When Co6AgIrAl8 (Pm-3m) is calculated with r2SCAN-L (remark: doubtful: it includes the strain energy of another functional's geometry), the energy relative to the composition-weighted average of Co3AgAl4 and Co3IrAl4 in their Im-3m forms is -9.040 meV per atom.